DFT results

Fe₅Ni₆Ga (C2/m); MACE-MPA-0 (machine-learned potential); softest optical mode frequency at q = 0 (negative if unstable): 107.6 1/cm
C6H9GaF3NO (P21/c); SevenNet-l3i5+D3(BJ) (machine-learned potential); softest optical mode frequency at q = 0 (negative if unstable): 27.86 1/cm
YHfGe (I4/mmm); PET-MAD-S 1.6 (machine-learned potential); softest optical mode frequency at q = 0 (negative if unstable): 90.52 1/cm
CsCl-type HfRu, uniaxially strained by +3% along [111]; DFT (r2SCAN); softest optical mode frequency at q = 0 (negative if unstable): 155.3 1/cm
C₁₁H₆ClO₃P (P1̄), under 1.5 GPa; PET-MAD-S 1.6+D3(BJ) (machine-learned potential); softest optical mode frequency at q = 0 (negative if unstable): 56.34 1/cm
Ti5C4 (I4/m); MACE-MPA-0 (machine-learned potential); softest optical mode frequency at q = 0 (negative if unstable): 208.3 1/cm
PbNiO3 (Pm-3m); DFT (PBEsol); softest optical mode frequency at q = 0 (negative if unstable): -72.47 1/cm
Zr₂PtCo₃Si₄ (P4̄m2); DFT (PBEsol); softest optical mode frequency at q = 0 (negative if unstable): 94.37 1/cm